Simulation summary

* LaYO3(100) (Pnma) covered by Pb2ZrTiO6(100) (I4mm) [perovskite (110)]: r2SCAN+rVV10 with HSE06 band edges valence offset (film less substrate) 0.659 eV
* KHgF3(110) (Pm-3m) covered by YScO3(100) (Pnma): r2SCAN+rVV10 with HSE06 band edges valence offset (film less substrate) 0.928 eV, conduction offset (film less substrate) 5.06 eV
* NdSF(001) (P4/nmm) covered by BiOBr(001) (P4/nmm), lattice match 2: r2SCAN+rVV10 with HSE06 band edges (remark: 4f levels left out) valence offset (film less substrate) -0.981 eV, conduction offset (film less substrate) -0.240 eV
* Amm2 BaTiO3(100) on Fm-3m CaTe(100): r2SCAN+rVV10 with HSE06 band edges valence offset (film less substrate) -3.21 eV, conduction offset (film less substrate) -1.72 eV
* P63mc KSnAs(10-10) on F-43m AlP(100): r2SCAN+rVV10 with HSE06 band edges valence offset (film less substrate) 1.93 eV, conduction offset (film less substrate) 0.527 eV
* InAs(100) (F-43m) covered by Ge(100) (Fd-3m): r2SCAN+rVV10 with HSE06 band edges valence offset (film less substrate) 0.745 eV, conduction offset (film less substrate) 1.13 eV; vs measured: the interface of Ge with InAs: valence band offset 0.33 eV (in size, photoemission)
* BeAl2O4(010) (Pnma) covered by PbSe(110) (Fm-3m): r2SCAN+rVV10 with HSE06 band edges valence offset (film less substrate) 3.90 eV, conduction offset (film less substrate) -4.19 eV
* LaAlO3(10-14) (R-3c) covered by PbTi3O7(100) (P21/m): r2SCAN+rVV10 with HSE06 band edges valence offset (film less substrate) 0.727 eV, conduction offset (film less substrate) -1.23 eV
* Si(111) (Fd-3m) covered by In2Si2O7(110) (C2/m): r2SCAN+rVV10 with HSE06 band edges valence offset (film less substrate) -3.74 eV, conduction offset (film less substrate) -0.0808 eV
* MgB9N(0001) (R-3m) covered by SnO2(101) (P42/mnm): r2SCAN+rVV10 with HSE06 band edges valence offset (film less substrate) -2.35 eV, conduction offset (film less substrate) -1.85 eV
* Al2O3(100) (C2/m) covered by KHoS2(0001) (R-3m): r2SCAN+rVV10 with HSE06 band edges (remark: 4f levels left out) valence offset (film less substrate) 5.42 eV, conduction offset (film less substrate) 1.96 eV
* BaTiO3(11-20) (R3m) covered by Ga2AsP(100) (P-4m2) [zincblende (110)]: r2SCAN+rVV10 with HSE06 band edges valence offset (film less substrate) 3.54 eV, conduction offset (film less substrate) 1.63 eV
* ZnSnP2(110) (I-42d) covered by CaTiO3(001) (Pnma), lattice match 2: r2SCAN+rVV10 with HSE06 band edges valence offset (film less substrate) -3.81 eV, conduction offset (film less substrate) -1.60 eV
* R-3c Ga2O3(10-11) on Pnma SrCaGe(100): r2SCAN+rVV10 with HSE06 band edges valence offset (film less substrate) -3.87 eV, conduction offset (film less substrate) -0.0911 eV
* CuInS2(110) (I-42d) covered by SiO2(101) (P43212): r2SCAN+rVV10 with HSE06 band edges valence offset (film less substrate) -3.03 eV, conduction offset (film less substrate) 3.37 eV
* BAs(110) (F-43m) covered by Si2CN4(100) (Aea2): r2SCAN+rVV10 with HSE06 band edges valence offset (film less substrate) -2.43 eV, conduction offset (film less substrate) 1.59 eV
* Ca2Ge(001) (Pnma) covered by CdS(10-10) (P63mc): r2SCAN+rVV10 with HSE06 band edges valence offset (film less substrate) -2.46 eV, conduction offset (film less substrate) -0.964 eV
* Si3N4(0001) (P63/m) covered by Si(111) (Fd-3m): r2SCAN+rVV10 with HSE06 band edges valence offset (film less substrate) 1.72 eV, conduction offset (film less substrate) -2.95 eV; vs measured: the interface of Si with Si3N4 (amorphous): valence band offset 2 eV (Si's edge is the higher, film), conduction band offset 2.1 eV (Si3N4's edge is the higher, film, approximate)
* SnS2(0001) (P-3m1) covered by InN(0001)A (P63mc): r2SCAN+rVV10 with HSE06 band edges valence offset (film less substrate) 0.313 eV, conduction offset (film less substrate) -1.29 eV
* InP(110) (F-43m) covered by ZrO2(110) (Pca21): r2SCAN+rVV10 with HSE06 band edges valence offset (film less substrate) -2.86 eV, conduction offset (film less substrate) 1.26 eV
* CaCN2(01-12) (R-3m) covered by GaN(110) (F-43m): r2SCAN+rVV10 with HSE06 band edges valence offset (film less substrate) 0.258 eV, conduction offset (film less substrate) -1.59 eV
* AlF3(11-20) (R-3c) covered by SrY2O4(001) (Pnma): r2SCAN+rVV10 with HSE06 band edges valence offset (film less substrate) 4.69 eV, conduction offset (film less substrate) -0.753 eV
* R-3c AlF3(10-14) on P42/mnm SnO2(110), fit 3: r2SCAN+rVV10 with HSE06 band edges valence offset (film less substrate) -3.07 eV, conduction offset (film less substrate) 4.82 eV
* Sr4P2O(001) (I4/mmm) covered by B(01-12) (R-3m): r2SCAN+rVV10 with HSE06 band edges valence offset (film less substrate) 0.521 eV, conduction offset (film less substrate) 0.668 eV